Computed values

formula & space group & case & method & result & measured \\
\hline
monoclinic IrGa$_{3}$O$_{6}$ & P2$_{1}$/m & - & r²SCAN & magnetic moment per atom 0.00 μ_B/atom & - \\
rhombohedral Y$_{3}$KTe$_{4}$ & R$\bar{3}$m & - & r2SCAN+rVV10 & calculated density 5.34 g/cc; E$_{compound}$ − E$_{competing}$ phases 18 meV atom⁻¹; cohesive energy per atom 4.60 eV/atom; density of states at the Fermi level 0.42 per eV per atom & - \\
triclinic Ga$_{15}$ZnCu$_{15}$CaTe$_{32}$ & P1 & - & HSEsol & calculated density 5.91 g/cc; E$_{compound}$ − E$_{competing}$ phases 22 meV atom⁻¹ & - \\
rhombohedral HfThC$_{2}$ & R$\bar{3}$m & - & r²SCAN & atomic volume 15.7 Å³ per atom & - \\
CaY3Si4 & Pmmn & - & r²SCAN & E$_{f}$ -0.82 eV/atom & - \\
monoclinic Al$_{3}$IrTa$_{2}$ & Pm & - & r²SCAN & calculated density 11.52 g/cc; E$_{compound}$ − E$_{competing}$ phases -65 meV atom⁻¹; cohesive energy per atom 6.29 eV/atom; density of states at the Fermi level 0.49 per eV per atom & - \\
orthorhombic Ba$_{2}$PbSi$_{2}$O$_{10}$S & Pnma & - & r²SCAN & calculated density 4.95 g/cc; E$_{compound}$ − E$_{competing}$ phases 0 meV atom⁻¹; cohesive energy per atom 5.66 eV/atom & - \\
monoclinic Ir$_{3}$O$_{7}$ & P2$_{1}$/c & - & r²SCAN & shear modulus μ 86 GPa; elastic modulus 226 GPa & - \\
monoclinic Pd$_{16}$B$_{3}$ & C2/c & (10$\bar{1}$) slab & r²SCAN & work function 4.41 eV & - \\
high-temperature germanium disulfide & - & - & r2SCAN+rVV10 & theoretical bandgap 2.72 eV & GeS2 (phase not stated): band gap = 3.4 eV \\
hexagonal InLa$_{5}$N$_{4}$ & P6$_{3}$/mmc & (0001) slab & r²SCAN & γ$_{surf}$ 1.00 J m⁻² & - \\
trigonal Bi$_{4}$GeTe$_{4}$ & P$\bar{3}$m1 & - & r2SCAN+D4 & calculated density 7.86 g/cc; density of states at the Fermi level 0.028 per eV per atom & - \\
rhombohedral hafnium dinitride & R$\bar{3}$m & without spin polarization & r²SCAN & atomic volume 11.6 Å³ per atom & - \\
tetragonal Cu$_{8}$Ca$_{7}$BaN$_{8}$ & I$\bar{4}$m2 & - & r²SCAN & calculated density 4.57 g/cc; E$_{compound}$ − E$_{competing}$ phases 34 meV atom⁻¹; cohesive energy per atom 4.19 eV/atom & - \\
tetragonal InCu$_{16}$B$_{15}$S$_{32}$ & P$\bar{4}$ & - & r²SCAN & atomic volume 14.5 Å³ per atom & - \\
trigonal Mg$_{2}$Sr$_{7}$Sb$_{2}$Te$_{6}$ & P$\bar{3}$m1 & - & r2SCAN+rVV10 & magnetic moment per atom 0.00 μ_B/atom & - \\
triclinic ThMnBi$_{25}$PbSe$_{18}$S$_{3}$ & P1 & - & r2SCAN+rVV10 & atomic volume 30.5 Å³ per atom & - \\
langasite-type CTGS & - & (10$\bar{1}$0) slab, against: SiC & HSE06, as a correction to r2SCAN & IP (HSE06) 8.74 eV; E$_{vac}$ − E$_{C}$ (HSE06) 2.86 eV & - \\
hexagonal ZnDyAsO & P6$_{3}$mc & - & HSE06 & E$_{f}$ -1.84 eV/atom & - \\
orthorhombic Be$_{3}$CdTe$_{4}$ & Pmn2$_{1}$ & - & HSE06 & theoretical bandgap 2.57 eV & - \\
Hf6N2Po & C2221 & - & r²SCAN & compression modulus 139 GPa & - \\
cubic SnHfBa$_{2}$O$_{6}$ & Fm$\bar{3}$m & neutral point defect Va$_\text{O}$, O-rich & r2SCAN+rVV10 & E$_{f}$ 5.37 eV & - \\
Al5O6(AsO4) & P1 & - & HSE06 & theoretical bandgap 5.37 eV & - \\
cubic TcZr & Pm$\bar{3}$m & (111) slab & r²SCAN & γ$_{surf}$ 2.51 J m⁻² & - \\